Computed values

4H-silicon carbide (P63mc), S on the C site, on the 2b site with 4 Si neighbours at a mean 1.88 Å
functional: DD-RSH-CAM
remark: this charge state isn't settled
nearest-neighbour distance dNN of S (neighbour: Si), charge 0: 2.16 Å
S displacement from the ideal lattice site, charge state 0: 0.07 Å